DFT results

M-type gadolinium tantalate, (110) slab, 4.8 Å thick film | PBEsol+SOC | surface energy σ: 1.1 J/m2